DFT results

1. Hf$_3$ZrO$_8$ (P$\bar{4}$m2), -2.25% biaxial strain parallel to (100): DFT-PBEsol energy relative to the unstrained cell 11.31 meV/atom, mean in-plane stress, positive in tension -7.656 GPa
2. AlN (aluminium nitride), -2.4% biaxial strain parallel to (10$\bar{1}$0): DFT-r2SCAN energy relative to the unstrained cell 16.89 meV/atom, mean in-plane stress, positive in tension -10.77 GPa
3. Hg2Zn2Se3Te (Cm), +2.4% biaxial strain in the (001) plane, other dimensions held: PET-MAD-S 1.6 (machine-learned potential) energy relative to the unstrained cell 10.43 meV/atom, mean in-plane stress, positive in tension 2.428 GPa
4. RbMgTlF$_4$ (I4mm), -1.2% biaxial strain parallel to (001): DFT (LDA) energy relative to the unstrained cell 2.179 meV/atom, mean in-plane stress, positive in tension -1.630 GPa
5. InGa4AlSb6 (P3m1), -3% uniaxial strain along [11-20]: SOGGA energy relative to the unstrained cell 6.151 meV/atom, uniaxial stress, positive in tension -2.313 GPa
6. ScGaAl$_2$N$_4$ (Cmmm), +2.4% [100] uniaxial strain, lateral dimensions fixed: DFT-r2SCAN energy relative to the unstrained cell 7.915 meV/atom, uniaxial stress, positive in tension 11.26 GPa
7. Cr$_2$Mn (Cmcm), (010) plane strained biaxially by +1.6%, remaining dimensions unchanged: MEAM (force field) energy relative to the unstrained cell 7.595 meV/atom, mean in-plane stress, positive in tension 5.971 GPa
8. SnSe2O6 (P21/c), -1.2% biaxial strain in the (100) plane: DFT-r2SCAN energy relative to the unstrained cell 0.707 meV/atom, mean in-plane stress, positive in tension -0.661 GPa